DFT results

r2SCAN predicts that Ca in dilute solid solution in L10 platinum manganese (remark: it replaces Mn) has a ΔH_sol at saturation of 1.46 eV and a ΔV on adding the solute of 10.0 Å³ per solute atom.
r2SCAN predicts that intermetallic Sr3Pd2Sn4 (010) in No. 12 (top layer Sr3Pd2Sn4, then Sr3Pd2Sn4) has a WF of 3.56 eV.
RPA+ on HSE06's orbitals predicts that Ni interstitial migration in gallium phosphide (GaP) (neutral charge state) has an Em (3D) of 0.61 eV.
r2SCAN gives BaRuO4F (010) in No. 2 (top layer O, then O) a local magnetic moment of the topmost Ru atoms of 0.31 μ_B.
r2SCAN with HSE06 band edges predicts that a vacant Cs site (Va_Cs) in cesium bismuth molybdenum oxide Cs5BiMo4O16 in No. 15 (Wyckoff position 8f (0.12, 0.19, 0.95), at the chemical potential limit most favorable to the defect) has a defect formation energy at the valence band maximum (q = -1) of 2.55 eV.
HSE06 predicts that the Ta–La complex (Ta_Hf–La_Zr) in ordered Hf0.5Zr0.5O2 in No. 7 (ordered arrangement of the alloy atoms) (remark: the host may rearrange around La_Zr–Ta_Hf(+2); the host may rearrange around La_Zr(+2)) has a pairing energy (Fermi level at the host's own trapped hole's level, positive if bound) of -0.07 eV.
r2SCAN gives the (101) surface of NiSb2 in Pnnm (ending in Sb over Ni) a mean of the two principal surface stresses (tension positive) of 0.1 N/m.
r2SCAN with HSE06 band edges predicts that a vacant S site (Va_S) in dysprosium zinc sulfide Dy2ZnS4 in No. 62 (defect on 8d at 0.17, 0.52, 0.25, under the growth conditions where it forms most easily) (remark: further charges may be stable) has a defect formation energy at the valence band maximum (q = +2) of -1.82 eV, a defect formation energy at the valence band maximum (q = +1) of 0.31 eV and a defect formation energy at the valence band maximum (q = 0) of 2.16 eV.
r2SCAN predicts that a (100) slab of CsVO2(SeO3) in No. 4 (top layer O, then O, from the bulk band edges) has an ionization energy of 7.35 eV.
r2SCAN gives a (100) slab of europium palladium antimonide EuPd2Sb2 in No. 129 (top layer EuPd2Sb2, then EuPd2Sb2) a local magnetic moment of the topmost Eu atoms of 6.89 μ_B.
r2SCAN gives the platinum cadmium arsenide Pt5CdAs in No. 123 a cell volume per atom of 16.4 Å³ per atom.
r2SCAN gives the (011) surface of Rb3PO4 in Pnma (ending in Rb over Rb and O, from the bulk band edges) an ionization energy of 3.80 eV.
HSE06 gives an I dopant on a Te site (I_Te) in InSiTe3 in No. 162 (remark: further charges may be stable) a (1+/0) donor level above the valence band of 0.94 eV and a (1+/0) donor level below the conduction band of 0.02 eV.
r2SCAN+rVV10 with HSE06 band edges gives an As dopant on a Se site (As_Se) in beta-germanium diselenide in No. 14 (Wyck. 4e, frac. coords [0.43, 0.17, 0.4]) an unpaired-electron count n_unp at a net charge of +1 of 0.00, an unpaired-electron count n_unp at a net charge of 0 of 1 and an unpaired-electron count n_unp at a net charge of -1 of 0.00.
r2SCAN gives the (101) surface of BaLa2ZnO5 in I4/mcm (ending in half a plane of O over La, from the bulk band edges) an ionization energy of 5.27 eV.
r2SCAN gives a neutral Cu vacancy in Cu in Fm-3m (Cu-rich) a defect formation enthalpy ΔHf of 1.16 eV. In experiments on Cu (fcc, Fm-3m), the vacancy formation energy is 1.24 eV (positron annihilation).